With DFT (r2SCAN), we obtain for Ca$_{2}$Pt$_{2}$InGa$_{3}$ in Cm a width of the hyperbolic frequency range of 0.00 eV and a mean imaginary part of the interband dielectric function from 800 to 2500 nm of 27.
With DFT (r2SCAN), we obtain for Sr$_{2}$Rh$_{4}$Sn$_{3}$ in Cmce a width of the hyperbolic frequency range of 0.00 eV and a mean imaginary part of the interband dielectric function from 800 to 2500 nm of 44.
With DFT (r2SCAN), we obtain for Fe$_{2}$MnGa in I4/mmm a width of the hyperbolic frequency range of 0.00 eV and a mean imaginary part of the interband dielectric function from 800 to 2500 nm of 29.
Calculations on YGaSi in Imma with DFT (r2SCAN) yield a width of the hyperbolic frequency range of 0.00 eV and a mean imaginary part of the interband dielectric function from 800 to 2500 nm of 40.
Calculations on LaCu$_{3}$Al$_{2}$ in Cmmm with DFT (r2SCAN) yield a width of the hyperbolic frequency range of 0.00 eV and a mean imaginary part of the interband dielectric function from 800 to 2500 nm of 29.
Calculations on Ca$_{2}$Pt$_{4}$CuGa$_{3}$ in P$\bar{4}$m2 with DFT (r2SCAN) yield a width of the hyperbolic frequency range of 0.00 eV and a mean imaginary part of the interband dielectric function from 800 to 2500 nm of 44.
With DFT (r2SCAN), we obtain for Ca4Ag2Ga in R-3m a width of the hyperbolic frequency range of 0.00 eV and a mean imaginary part of the interband dielectric function from 800 to 2500 nm of 42.
Calculations on YAg$_{7}$Al$_{5}$ in Imm2 with DFT (r2SCAN) yield a width of the hyperbolic frequency range of 0.00 eV and a mean imaginary part of the interband dielectric function from 800 to 2500 nm of 51.